DFT results

| Compound | Symmetry | Theory | Remark | ΔH$_{mix}$ relative to Ir$_7$NiGe$_4$ (C2/m) and Ir$_7$NiSn$_4$ (C2/m) [meV per atom] |
|---|---|---|---|---|
| Ir$_7$NiSnGe$_3$ | Cm | DFT-HSE06 | doubtful: it includes the strain energy of another functional's geometry | 17.86 |